Calculated properties

When the reaction Mo(C6H6)2* + O* → Mo(cyclo[CCHCHCHCHCH])(C6H6)* + OH* on Mo(321) precovered with 10.8 O per nm² (1.67 nm² cell) is calculated with rev-vdW-DF2 (remark: this method missed its lab check on clean surfaces' barriers; includes a transfer of charge that depends on the cell, and is probably overstated; an adsorbed state may be short-lived; it may split as it lands; the barrier may be too high, as the path starts above the reactants' lowest state), the Ea relative to separately adsorbed reactants is 2.38 eV.

When hafnium monocarbide [Fm3̄m, cubic] (in tension along [110], other stresses relaxed) is calculated with RPBE (remark: past the first instability in r2SCAN), the Cauchy stress at 32.5% tensile strain is 52.2 GPa and the Cauchy stress at 35% tensile strain is 51.0 GPa.

When an interstitial rhodium atom in dititanium nitride [P4₂/mnm, tetragonal] is calculated with RPBE on r2SCAN geometries (remark: not checked against measurements), the dissolution energy of Rh, referenced to bulk Rh is 3.51 eV.

When Al-site Ti with added H close to the a-Al₂O₃/a-InGaZnO₄ interface (1.3 Å into the amorphous Al2O3 from interface 1) is calculated with HSE06 hybrid DFT (remark: one site in one model; the passivant doesn't stay bonded at the defect; its depth differs with its charge; not checked against measurements), the binding energy of H relative to interstitial H at 5.2 Å into the amorphous Al₂O₃, positive for bound, EF at the a-InGaZnO₄ VBM is 0.12 eV, the E_bind (> 0 if bound) relative to interstitial H 5.2 Å into amorphous Al₂O₃, EF at mid-gap (a-InGaZnO₄) is 0.12 eV and the binding energy (positive if bound) relative to interstitial H 5.2 Å into the amorphous Al₂O₃, Fermi level at the CBM of amorphous InGaZnO₄ is 0.12 eV.

When an ordered monolayer of the amine C10H6F17N (R-NH2 → RNH2*, R = 1H,1H,2H,2H-perfluorodecyl) on clean TiN(100) surface (3.2 molecules per nm², 2 per cell) is calculated with BEEF-vdW on rev-vdW-DF2 geometries (remark: this kind of calculation missed its lab check; such changes were mostly too negative), the Φ_coated − Φ_uncoated is -0.28 eV.

We ran r2SCAN meta-GGA on interstitial H near the interface of SiO2 on relaxed Si0.25Ge0.75(001) (0.6 Å into the Si0.25Ge0.75 from interface 2, bonded to 2 Si at charge +1, bonded to 1 Si at charge -1, Fermi level at the VBM of Si0.25Ge0.75, against H2 molecules) (remark: one site in one model; not checked against measurements) and found that its defect formation energy in charge state +1 is 1.04 eV.

We ran r2SCAN meta-GGA on a Ga atom (bonded to 4 O; 3.22 Å from the defect) at an O vacancy holding one H (charge +1; as H on metal; the missing O was bonded to 3 Ga; nearest metals Ga at 1.7 Å, Ga at 1.9 Å, Ga at 2.8 Å, Ga at 2.9 Å and Ga at 3.2 Å) in amorphous Ga2O3 (remark: not checked against measurements; a learned potential made the glass; without the cell's charged background, about 0.2 eV higher per unit of positive charge; with the core hole its sign may differ) and found that its ΔEB(Ga 1s, initial state) with respect to the pristine-film Ga average is -0.16 eV and its Ga 1s BE shift (initial state only, same atom, defective minus pristine) is 0.16 eV.

We ran rev-vdW-DF2 on an ordered monolayer of the alkyne C6H10 (R-C≡CH → RCC* + ½ H2, R = butyl) on pristine (111) facet of Au (5.49 molecules per nm², 2 per cell) (remark: this kind of calculation missed its lab check; without the herringbone reconstruction) and found that its film thickness from the topmost atom of the uncoated substrate to the topmost atom of the monolayer, ignoring hydrogen is 7.3 angstrom.

We ran r2SCAN+rVV10 on one Cl atom on free-standing monolayer h-BN with a single N vacancy (the relaxed defect's two sides differ, and one is called the upper, at the transition state for passing through) and found that its net spin moment is 2 μ_B.

We ran PBEsol ΔSCF on HSE06 geometries on an O atom (bonded to 2 Zr at 1.92 to 1.93 Å with an angle of 151°; 2.9 Å from the defect's centre; 2.9 Å into the amorphous ZrO2 from the interface) at an O vacancy (charge 0; 5.7 Å into the amorphous ZrO2 from the interface) in a stack of a-ZrO₂/a-Al₂O₃ stack (remark: atoms' shifts narrowly missed their lab check; one small model of the interface; includes a wider rearrangement of the stack) and found that its defect-induced shift in the O 1s binding energy of the same atom is 0.10 eV, its initial-state contribution to the O 1s core-level shift relative to the same atom without the defect is 0.10 eV and its final-state term of ΔEB(O 1s) relative to the same atom in the defect-free model is 0.00 eV.

When the band of the Ga-O stretch of OH bonded to Ga (the higher in wavenumber of 2 such; one mode per cell) at the reacting site after the step O-ZrCl3* + H2O → O-ZrCl2(OH)* + HCl (earlier: ZrCl4 binds at O-H and loses Cl as HCl) on a-InGaZnO₄ with 6.9 surface OH sites per nm² (1.2 nm² cell) is calculated with r2SCAN+rVV10 (remark: one small patch, and a learned potential made the glass; other bonds also changed, which the equation doesn't show; the product may have lower forms), the bond length averaged over the stretching bonds is 1.793 angstrom and the longitudinal interatomic force constant (Cartesian IFC) of the bond is 19.4 eV/Å².

We ran PBEsol on r2SCAN geometries on titanium-site beryllium in titanium trialuminide [I4/mmm, tetragonal] (rich limits set by the pure elements or spontaneous vacancies, ignoring other compounds) (remark: not checked against measurements) and found that its Be impurity formation energy in the Ti-rich limit, referenced to bulk Be is 2.97 eV and its Be impurity formation energy in the Al-rich limit, referenced to bulk Be is 1.35 eV.

When a gallium–nickel defect pair (Ga_Si–Niᵢ) in diamond cubic silicon [Fd3̄m, cubic] (charge 0, spin 1/2, about Cs symmetry, nucleus: Ni with 5 Si at 2.31 to 2.36 Å and 1 Ga at 2.37 Å, part of the defect and with the most spin) is calculated with HSE06 hybrid DFT (remark: transition-metal guests' couplings missed their lab check; much of the isotropic part may be the PAW potential's error; the orbital term is left out, and may be large), the A_iso(⁶¹Ni) is 55.2 MHz.

When SiH₃SiHSiH₃ on Si-terminated CoSi₂(111) with a preadsorbed CO density of 3.6 × 10¹⁴ cm⁻² (1.12 nm² cell) is calculated with rev-vdW-DF2 (remark: an adsorbed state may be short-lived), the net QTAIM charge on the adsorbate is 0.10 e, the work function change upon adsorption, ΔΦ is -0.28 eV and the highest-frequency harmonic mode of the adsorbate is 2175 cm-1.

When an aluminum–hydrogen defect pair (Al_Ti–Hᵢ) in rutile titania [P4₂/mnm, tetragonal] (charge -1, spin 1/2, about C1 symmetry, nucleus: Al with 6 O at 1.87 to 1.97 Å, part of the defect, 3.49 Å from the atom with the most spin) is calculated with PBEsol on HSE06 geometries, the net spin within the atom's Voronoi cell is 0.000 electrons.

We ran harmonic transition-state theory on optB88-vdW//rev-vdW-DF2 on the reaction RuCp2* → Ru(Cp)* + (Cp)* on Ru(0001) precovered with 7.5 CO per nm² (1.59 nm² cell) (remark: the same calculation in rev-vdW-DF2 missed its lab check on clean surfaces' barriers; any barrier to entering the layer is left out; DFT didn't follow the whole path; may be too fast, as any rise to the separated fragments isn't counted) and found that its decadic logarithm of the reactive sticking coefficient at 300 °C in the absence of blocking by the layer is -1.7.

We ran one-shot HSE06 on r2SCAN+rVV10 orbitals and geometries on a slab model of the orthorhombic Pca21 Hf₀.₅Zr₀.₅O₂ (010) surface (free-standing, 6 cation layers) (polar axis c, Hf and Zr in alternate planes, 2×1 cell, bare, doped with 2 N for O and 1 O vacancy per 53 Å² cell, dopants in the second cation layer) (remark: not checked against measurements; the k-mesh can miss a band edge) and found that its ionization energy of the surface near the dopants is 8.40 eV, its ionization energy (IE) on the side opposite the dopants is 8.74 eV, its electron affinity χ on the dopant side is 3.79 eV, its E_vac − E_CBM at the far surface is 4.13 eV and its calculated energy band gap (counting any surface states) is 4.61 eV.

We ran RPBE on PBEsol geometries on Ga on Nb's site at the 1/2⟨111⟩ edge dislocation in Nb [Im-3m] (Burgers vector 1/2⟨111⟩, line along ⟨112⟩, glide plane (110), one defect per 8.0 Å of line) (remark: the same calculation in r2SCAN missed its lab check in other metals) and found that its defect–dislocation interaction energy, with attraction counted as positive is 0.40 eV.

When the recoil ejection of N from the surface of β-Si3N4(0001) with 6.0 Si-H and 6.0 NH per nm² (kick along the outward normal to the N atom, which has 3 N-Si bonds to the surface and lies 1.01 Å below the highest atom, 1.50 nm² cell at 0 K) is calculated with r2SCAN molecular dynamics (remark: not checked against measurements), the minimum recoil kinetic energy needed to escape the surface is 12.8 eV and the recoil threshold in units of the frozen-atom removal energy is 1.15.

We ran DFT (PBEsol) on Zn_4 on hydroxylated α-Al₂O₃(0001) (15.3 bridging OH nm⁻²) (lowest form found, unreacted with the surface) (remark: the same calculation in r2SCAN+rVV10 missed its lab check) and found that its average adatom–adatom binding energy per atom of the cluster, isolated-adatom reference (positive = attractive) is 0.39 eV, its E_(N−1) + E1 − EN (adsorbed clusters and isolated adatom) is 0.96 eV, its energy per atom above the bulk-metal reference is 1.05 eV, its energy released per atom on forming the adsorbed cluster from free gas-phase atoms (positive if exothermic) is 0.53 eV and its E_2 + E_2 − EN (adsorbed clusters, N the total number of atoms) is 1.39 eV.

When one impact of a neutral 25 eV Ar atom on (101) face of α-cristobalite SiO₂ carrying 2.4 OTMS and 2.4 OH per nm² (incident along the normal, on a line that passes 1.79 Å from H 0.4 Å above the top and 1.19 Å from H 0.1 Å below the top, slab at 0 K, depths below the host's highest atom, negative above it) is calculated with r2SCAN molecular dynamics (remark: one trajectory, not a mean), the projectile–nearest-atom separation at 368.7 fs is 2.90 angstrom.

When N on C's site next to Si on C's site in 4H-SiC [P63mc] (4H polytype, charge +1, on the C site with 4 Si at 1.89 Å and the C site with 4 Si at 1.88 to 1.90 Å, atom: Si with 4 Si at 2.14 to 2.16 Å, part of the defect) is calculated with r2SCAN ΔSCF (remark: such values missed their lab check; the frozen core may make Si's shifts 10 to 20% too large), the Si 2p core-level binding energy shift relative to the average over Si sites in the perfect crystal is -2.68 eV, the initial-state contribution to the Si 2p core-level shift relative to the average over Si sites in the perfect crystal is -2.40 eV and the screening contribution to the Si 2p binding-energy shift vs. the silicon site average in the pristine crystal is -0.28 eV.

When an ordered monolayer of the phosphonic acid C12H11O3P (R-PO(OH)2 → RPO3H* + ½ H2, R = biphenyl-4-yl) on clean RuAl(110) surface (3.19 molecules per nm², 2 per cell) is calculated with rev-vdW-DF2 (remark: r2SCAN+rVV10's magnetism here may be an artefact), the mean number of surface anchoring bonds is 3 per molecule, the average O–Al bond length (molecule–surface) is 1.94 angstrom and the average O–Ru bond length (molecule–surface) is 2.41 angstrom.

When Mn-substituted Si₃Ge (P-4m2, 2.08% of Si atoms replaced, dopant density 7.5×10²⁰ cm⁻³) (ordered alloy, periodic array of neutral dopants, site beside 2 Si and 2 Ge, at the undoped r2SCAN lattice, site symmetry mm2, no spin-orbit coupling) is calculated with HSE06 on r2SCAN geometries (remark: not checked against measurements; another form is close in energy, and other methods may prefer it; unreliable, as the coarse k-mesh may polarize the carriers falsely; its carriers are neither clearly free nor bound), the minority-spin CBM minus majority-spin CBM is -0.014 eV.

When an uncharged 180° domain wall in a CuInP2S6-type monolayer of CuAlP2S6 (started between two rows of mobile ions, two walls per 4 cells) is calculated with DFT-LDA (remark: not checked against measurements; the wall may be at a saddle, and functionals differ widely), the domain-wall energy per unit length (negative when stripes are favoured) is -17.74 meV/Å, the wall width from the steepest gradient between rows is 4.9 angstrom and the maximum polar displacement between domain walls normalized to the single-domain value is 1.03.

We ran r2SCAN+rVV10//rev-vdW-DF2 on the reaction Si3H8* → SiH3SiH2SiH2* + H* on Ru/Si-terminated CsCl-type RuSi(110) precovered with 14.4 Si per nm² (0.97 nm² cell) (remark: the same calculation in rev-vdW-DF2 missed its lab check on clean surfaces' barriers; the surface itself rearranges) and found that its reverse barrier height, Eb,rev, from products at infinite separation on the surface is 1.15 eV.

When an O atom (bonded to 1 Ga and 3 Zn; to 1 Ga and 2 Zn without the defect; 2.39 Å from the defect) at an O vacancy (charge +2; the missing O was bonded to 1 Ga and 3 Zn; nearest metals Ga at 1.8 Å, Zn at 2.2 Å, Zn at 2.3 Å, Zn at 2.3 Å and Zn at 3.1 Å) in a-GaZnO (Ga:Zn = 1:2) is calculated with r2SCAN meta-GGA (remark: such values missed their lab check; a learned potential made the glass), the ¹⁷O NMR quadrupolar coupling parameter C_Q is 2.86 MHz and the electric field gradient asymmetry parameter is 0.85.

We ran HSE06 hybrid DFT on germanium-site technetium in rutile germania (charge 0, spin 3/2, about D2h symmetry, nucleus: Tc with 6 O at 1.97 to 1.98 Å, part of the defect and with the most spin) (remark: transition-metal guests' couplings missed their lab check; the orbital term is left out, and may be large) and found that its ⁹⁹Tc principal hyperfine coupling constant of smallest magnitude is -316 MHz, its ⁹⁹Tc hyperfine A-tensor eigenvalue with the middle absolute value is -325 MHz, its ⁹⁹Tc HFC tensor principal component (largest in magnitude) is -337 MHz and its ⁹⁹Tc isotropic HFCC from core polarisation alone is -78.5 MHz.

We ran HSE06 on r2SCAN+rVV10 geometries on antipolar orthorhombic (Pbca) HfO₂ doped with 12.5 cat.% Eu, charge-compensated by oxygen vacancies on 3.12% of the O sites (stress-free, one quasi-random Hf28Eu4O62 cell) (remark: not checked against measurements; 4f levels left out) and found that its calculated energy band gap (counting any defect levels) is 5.39 eV.

When a 6-atom Au cluster on bare RuO2(110) (unreacted with the surface) is calculated with RPBE (remark: the same calculation in r2SCAN+rVV10 missed its lab check; the slab's magnetism may be an artefact), the energy change on going from the flat-lying to the heaped or upright form is -0.78 eV.

When a titanium–vacancy defect pair (Ti_Mo–v_S) in 2H-molybdenum disulphide [P6₃/mmc, hexagonal] (2H polytype, at the measured lattice, charge -2, atom: S with 1 Ti at 2.37 Å and 2 Mo at 2.37 Å, 2.4 Å from the defect) is calculated with HSE06 ΔSCF on r2SCAN geometries (remark: such values missed their lab check, which had only other elements), the S 2p core-level shift (CLS) referenced to the ideal bulk crystal is -1.39 eV.

We ran ωB97X-D3(BJ) on the gas-phase oxidative addition Ru(CH2CHCHCH2)(CO)2 + CH3CH2I → Ru(CH2CHCHCH2)(C2H5)I(CO)2 and found that its Hirshfeld charge of Ru in the first reactant is 0.31 e, its length of the carbon–iodine bond that reacts in the second reactant is 2.13 angstrom, its Mayer bond order (MBO) of the reactive C–I bond in the second reactant is 1.03 and its C Hirshfeld charge (reaction site, second reactant) is -0.08 e.